| formula | theory | remark | result |
|---|---|---|---|
| an amorphous solid of 25.8% H, 43.4% N, 30.8% Si by atoms, at 2.3 g/cm³ | r²SCAN+rVV10 | a learned potential made the glass; this method failed its lab check; its conductivities tend to be low | Allen-Feldman thermal conductivity at 300 K 0.945 W/(m K); thermal diffusivity at 300 K 0.496 mm²/s |
| Zn$_{28.8}$Ga$_{16.9}$O$_{54.2}$ glass | r²SCAN+rVV10 | a learned potential made the glass | mean Born charge (Ga) 2.83 e; mean Born charge (O) -1.99 e; mean Born charge (Zn) 2.08 e |
| Bi$_{25.3}$Pb$_{18.3}$O$_{56.3}$ glass | r²SCAN+rVV10 | a learned potential made the glass | mean Born charge (Bi) 3.65 e; mean Born charge (O) -2.55 e; mean Born charge (Pb) 2.81 e |
| SiNO glass (atomic ratio Si:N:O = 65:30:5, 2.504 g/cc) | r²SCAN+rVV10 | a learned potential made the glass | harmonic heat capacity (100 K) 0.233 J/(g K); harmonic heat capacity (150 K) 0.396 J/(g K); harmonic heat capacity (200 K) 0.531 J/(g K); harmonic heat capacity (250 K) 0.636 J/(g K); harmonic heat capacity (300 K) 0.719 J/(g K); harmonic heat capacity (400 K) 0.832 J/(g K) |
| SiB$_{5.6}$C$_{13.4}$ glass (2.778 g/cc) | r²SCAN+rVV10 | a learned potential made the glass | harmonic heat capacity (500 K) 1.32 J/(g K); harmonic heat capacity (600 K) 1.48 J/(g K) |
| amorphous Al35Si25Mg22La18 oxide | HSE06 | a learned potential made the glass | calculated gap with tail states 5.417 eV |
| amorphous Si48Ba29Nb23 oxide | r²SCAN with HSE06's shift | a learned potential made the glass | calculated Tauc gap 4.726 eV; refractive index at 633 nm 1.721 |
| Al$_{31.2}$Si$_{7.3}$O$_{61.5}$ glass | r²SCAN+rVV10 | a learned potential made the glass; this method failed its lab check; its conductivities tend to be low | Allen-Feldman thermal conductivity at 300 K 1.34 W/(m K); thermal diffusivity at 300 K 0.574 mm²/s |
| amorphous Ti38Zr28Y21Lu13 oxide | r²SCAN+rVV10 | a learned potential made the glass; this method failed its lab check; its conductivities tend to be low | Allen-Feldman thermal conductivity (600 K) 1.14 W/(m K) |
| amorphous Si84Al10P6 oxide | r²SCAN+rVV10 | a learned potential made the glass; the cells have voids; this method failed its lab check; its conductivities tend to be low | Allen-Feldman thermal conductivity at 300 K 0.887 W/(m K); thermal diffusivity at 300 K 0.534 mm²/s |
| 60.4In2O3·12.6Ga2O3·19.8ZnO·7.2Al2O3 glass | r²SCAN+rVV10 | a learned potential made the glass; this method failed its lab check; its conductivities tend to be low | Allen-Feldman thermal conductivity at 300 K 0.780 W/(m K); thermal diffusivity at 300 K 0.309 mm²/s |
| Hf$_{21.3}$Ti$_{12}$O$_{66.7}$ glass | r2SCAN | a learned potential made the glass | static dielectric constant 21.862 |